formula & symmetry & system & functional & remark & result \\
\hline
first transition state in the aqueous cleavage of the Si-N bond of SiF3-N(SiH3)2 (a cluster model of silicon nitride) by two HF & - & 3 further explicit waters, etchant at 1 mol/L, its parts already together, associative path; at this point: Si-F forms and 2 H transfers & B3LYP-D4/C-PCM & - & Si-N distance (bond to the leaving group) 1.685 Å; magnitude of the imaginary frequency 89 cm-1; Si-F distance (forming bond) 2.474 Å; angle between the forming bond and the bond to the leaving group 80 degrees \\
an extra Cu atom in phosphosilicate glass with one P to eight Si & - & charge +1, mean over cells' lowest sites & r2SCAN & this method missed its lab check; the glass is a bond-switching model & distance from Cu to its nearest atom 1.90 Å \\
β-Si$_3$N$_4$ & No. 176 & $\mathrm{B_{Si}}$-$\mathrm{H_{i}}$ complex, net spin 1 μB at charge -1 and 0 μB at charge -2, in a metastable form at charge -2 & HISS & one charge is never the lowest (negative U); it has rearranged away from the named sites; the pair isn't bound at some charges & mass-weighted displacement ΔQ between the charge states (-1/-2) 2.88 amu^½ Å; largest displacement of an atom between the charge states (-1/-2) 0.83 Å \\
solid Ta(NEt2)5 & - & molecular crystal, space group P1, 3 formula units per primitive cell, hypothetical packing copied from the Nb analogue & rev-vdW-DF2 & this method missed its lab check on differences between like compounds; this functional's sublimation energies depend on the pseudopotentials & static sublimation energy (no vibrations) 139.9 kJ/mol; sublimation enthalpy at 298 K (estimated as the static energy minus 2RT) 134.9 kJ/mol; energy to separate the crystal into unrelaxed molecules 145.3 kJ/mol; energy change of a free molecule on relaxing from its shape in the crystal -5.4 kJ/mol \\
gas-phase dissociative ionization e⁻ + Zr(NEt2) → Zr⁺ + NEt2 + 2 e⁻ & - & - & r2SCAN-D4//ωB97X-D3(BJ) & not checked against measurements; a ground state's spin is unsure; an atom's spin-orbit lowering may be too small & thermochemical threshold energy at 0 K 9.72 eV \\
ZnI* on Mo(110) & - & - & r2SCAN+rVV10//rev-vdW-DF2 & the same calculation in rev-vdW-DF2 missed its lab check; a bond is so stretched that an adsorbate may be little more than its pieces & formation energy (against Zn(s), HI(g) and H2(g)) -2.80 eV \\
amorphous Al2O3 with 7.2 OH per nm² & - & H2 adsorbed on a full inhibitor layer of CF3COOH (bound by CF3COOH + OH* → C2O2F3* + H2O; 3.6 per nm²), 1.11 nm² cell & r2SCAN+rVV10 & this method missed its lab check on layers' densities and losses; one patch of a glass that a learned potential made; the slab has a lower form & molecular adsorption energy (negative if bound) -0.14 eV \\
zinc-blende InAs & - & $\mathrm{S_{As}}$ & r2SCAN+rVV10 with HSE06 band edges + a hydrogenic model with r2SCAN's band mass & spin-orbit coupling matters here, and is left out; this method missed its lab check & transition level above valence band (+1/0) 0.42 eV; transition level below conduction band (+1/0) 0.00 eV \\